alpha-cristobalite SiO2 (101) surface carrying 4.9 × 10¹⁴ single silanols/cm², band of the rock of CH3 bonded to C (mixed with the skeletal bend at C bonded to three C and O; skeletal bend at Hf bonded to two Cl and three O; the 5th highest in wavenumber of 5 such; one mode per cell) at the reacting site after the step O-HfCl3* + tBuOH → O-HfCl2(OtBu)* + HCl (earlier: HfCl4 binds at O-H and loses Cl as HCl), A_cell = 1.6 nm² by rev-vdW-DF2 (remark: such values missed their lab check in r2SCAN+rVV10; the product may have lower forms) -> harmonic wavenumber 447 cm-1